First-principles data

Task: estimate the r2SCAN result for YMn2B6 in Immm.
Answer: compression modulus 207 GPa

Q: What does HSE06 give for hafnium zirconate in P-1?
A: The calculated direct band gap is 5.44 eV.

Task: estimate the r²SCAN+U result for β-iron sesquioxide(111).
Answer: specific surface energy 0.98 J/m^2
Experimentally, Fe2O3 (haematite, R-3c) has a mean surface energy of 1.357 J/m² (surface free energy in vacuo).

Q: What does DD-r²SCANH with spin-orbit coupling give for MgZnSnO4 in P4122?
A: The calculated bandgap is 5.30 eV.

Q: What does HSE06 give for GaCd2AgS4 in Cm?
A: The highest Γ-point phonon frequency without LO–TO splitting (HSE06) is 365 cm⁻¹, the maximum IR mode intensity calculated with HSE06 is 251 km/mol per formula unit, the ΣI_IR/V (all modes, HSE06) is 11.46 km/mol per Å³ and the HSE06 intensity of the strongest IR band as a share of the total IR intensity is 12 %.

Task: estimate the r2SCAN result for InAgTeS in I212121.
Answer: average volume per atom 28.9 Å3/atom

Q: What does r2SCAN give for Sm8Sb3O8 in C2/m (remark: 4f moments left out)?
A: The magnetic moment is 0.00 μB/atom.

Q: What does r2SCAN give for Au4La3Ca3 in Amm2?
A: The average volume per atom is 28.6 Å3/atom.